{"compound": "hydroxylated wurtzite ZnO(0001) with a bridging OH density of 5.6 × 10¹⁴ cm⁻²", "system": "O atom (in C2H5O3Zn; bonded to O and C) of the adsorbed product of the step O-ZnEt* + O3 → O-Zn(CH2CH2-OOOH)* (earlier: ZnEt2 binds at O-H and loses Et as C2H6), adsorbed at an areal density of 0.92/nm²", "method": "r2SCAN ΔSCF on r2SCAN+rVV10 geometries", "remark": "its lab check passed, but had no case like this; the slab has an unscreened polarization field; the product may have lower forms; less sure, as electrons probably drifted into a level that the hole pulls down", "final-state term of ΔEB(O 1s) relative to the substrate peak [eV]": 0.75}
{"compound": "amorphous ZrO2 on amorphous Al2O3", "system": "O atom (bonded to 4 Al at 1.80 to 2.04 Å; 4.4 Å from the defect's centre; 4.1 Å into the amorphous Al2O3 from the interface) at an O vacancy (charge +2; 3.1 Å into the amorphous Al2O3 from the interface) in a stack", "method": "PBEsol ΔSCF on HSE06 geometries", "remark": "atoms' shifts narrowly missed their lab check; one small model of the interface; includes a wider rearrangement of the stack; atoms move off their sites; the defect has rebonded away from its first site", "final-state relaxation contribution to the O 1s BE shift vs. the same atom with no defect [eV]": -0.18}